- Ta4Au (Fmmm), -2% biaxial strain in the (010) plane: r2SCAN+SOC average DOS within approximately ±0.2 eV of the Fermi level 0.860 states/eV per atom
- cubic BN (F-43m), (111) biaxial strain, ε = -0.5%: DD-RSH-CAM calculated Eg 6.68 eV; vs observed: unstrained BN (β, F-43m): band gap 6.27 eV (indirect)
- tetragonal CsTl₂NbSe₄ (I-42m): PET-MAD-S 1.6 (machine-learned potential) cell volume per atom 34.5 Å³ per atom
- tetragonal Ti₃MoGe₂ (P4/mmm): BLYP+SOC average DOS within approximately ±0.2 eV of the Fermi level 0.805 states/eV per atom
- cubic Pt₆MgAl (Fm-3m): PBEsol bulk modulus K 234 GPa
- MnRh2Al3 (P4/mmm): MACE-MPA-0 (machine-learned potential) (remark: without LO-TO splitting) highest-frequency Γ mode without LO–TO splitting 334 cm^-1
- rutile SnO2 (P42/mnm), -1.5% uniaxial strain along [110]: mBEEF calculated Eg^dir 1.766 eV; vs observed: SnO2 (P42/mnm): band gap 3.6 eV (n-type)
- tetragonal WPtAl (P4/nmm): LAK (remark: doubtful: it includes the strain energy of another functional's geometry) ΔEf -0.29 eV per atom
- PbGeCl2I2 (P-1), on the lattice of SnPbCl2I2: r2SCAN+rVV10 softest optical mode frequency at q = 0 (negative if unstable) 30.97 cm^-1
- ScSbSe (P4/nmm), +4.5% uniaxial strain along [001]: r2SCAN average DOS within approximately ±0.2 eV of the Fermi level 0.419 states/eV per atom, uniaxial stress σ (positive in tension) 3.831 GPa
- tetragonal Zr₄Se₃S (I4mm): vdW-DF3-opt1 average DOS within approximately ±0.4 eV of the Fermi level 0.616 states/eV per atom, E_mix (ref. ZrS and ZrSe, both P4/nmm) 13.22 meV atom⁻¹
- monoclinic InGa₃P₂Bi₂ (Pm): vdW-DF3-opt2 (remark: doubtful: it includes the strain energy of another functional's geometry) ΔEf -0.04 eV per atom
- orthorhombic Sr₂YScNi₄Zn₂ (C222): r2SCAN softest optical mode frequency at q = 0 (negative if unstable) 57.96 cm^-1
- tetragonal K₂CaCdP₂ (P-4m2): PET-OMat-S (machine-learned potential) ΔEf -0.63 eV per atom
- trigonal CoAuIn₃ (P3m1), at 6 GPa: r2SCAN e-ph resistivity at 300 K (I ∥ ab) 7.438 μΩ cm, phonon-induced electrical resistivity in the c direction at 300 K 15.14 μΩ cm, electron-phonon coupling parameter 0.139, electron mean free path at 300 K 22.05 nm
- WC-type MoN (P-6m2): PBEsol Debye temperature ΘD from the average sound velocity 695.2 K
- tetragonal CuInSiS₄ (I-4): MACE-MPA-0 (machine-learned potential) ΔEf -0.57 eV per atom
- tetragonal Sr₂Ag (I4/mcm): optB88-vdW (remark: doubtful: it includes the strain energy of another functional's geometry) ΔEf -0.25 eV per atom
- rhombohedral NaGaIn₂Cl₆ (R-3): r2SCAN softest optical mode frequency at q = 0 (negative if unstable) 37.76 cm^-1, mean clamped-ion dielectric constant 3.704, orientationally averaged refractive index in the long-wavelength limit 1.925, birefringence n∥ − n⊥ relative to the optic axis 0.051
- orthorhombic Hf₂PbSiO₈ (Cmm2): r2SCAN cell volume per atom 11.6 Å³ per atom
- orthorhombic Mo₂InSn₃ (Fmm2): PET-OMat-S (machine-learned potential) bulk modulus K 105 GPa
- tetragonal CuIn₄AlSe₈ (P-42m): HISS+SOC calculated Eg 1.73 eV
- KZrF5 (Immm): r2SCAN lattice parameter along the a axis 4.188 Å, lattice parameter b 7.417 Å, c 9.117 Å, density ρ 2.642 g/cc, average nearest-neighbor distance 2.084 Å
- tetragonal La₂Zn₂AsSbO₂ (P4mm): PET-MAD-S 1.6 (machine-learned potential) cell volume per atom 20.2 Å³ per atom